First-principles data

| formula | space group | functional | hole density of states mass [m_e] | effective density of valence states at 300 K [per cm³] | distance to the next valence band of its spin [eV] |
|---|---|---|---|---|---|
| CuRhF5 | C2/c | r²SCAN+rVV10 | 12 | 9.9e+20 | 0.01 |